First-principles data

isolated slab with 8 metal-atom layers built from bulk P42/nmc HfO₂ in the (100) orientation, Miller indices refer to a 3.6 × 3.6 × 5.2 Å cell, 1 O per 37 Å² cell on each surface replaced by 2 F each by r²SCAN+rVV10 (remark: not checked against measurements; it may have no barrier to the lower form; only metastable) => effective coordination number in cation layer 1, counted from the surface with the higher vacuum level 5.6, effective coordination number in cation layer 2, counted from the surface with the higher vacuum level 6.3, effective coordination number in cation layer 3, counted from the surface with the higher vacuum level 7.1, effective coordination number in cation layer 4, counted from the surface with the higher vacuum level 6.7, effective coordination number in cation layer 5, counted from the surface with the higher vacuum level 6.7, effective coordination number in cation layer 6, counted from the surface with the higher vacuum level 6.6
a free-standing (100) film of 12 cation layers cut from tetragonal (P42/nmc) Hf0.5Zr0.5O2, indexed on a 3.6 × 3.6 × 5.2 Å cell, Hf and Zr in alternate planes, bare by r²SCAN+rVV10 (remark: not checked against measurements; it may have no barrier to the lower form; only metastable) => effective coordination number in cation layer 1, counted from the surface with the higher vacuum level 5.5, effective coordination number in cation layer 2, counted from the surface with the higher vacuum level 6.4, effective coordination number in cation layer 3, counted from the surface with the higher vacuum level 7.0, effective coordination number in cation layer 4, counted from the surface with the higher vacuum level 6.6, effective coordination number in cation layer 5, counted from the surface with the higher vacuum level 6.8, effective coordination number in cation layer 6, counted from the surface with the higher vacuum level 6.6